First-principles data

Within HISS, a neutral V_Pd center in AuPdZr4 (P4/mmm) (periodic cell with 24 atoms) is found to have a density of states N(E) averaged over approximately E_F ± 0.4 eV of 0.526 states/eV per atom.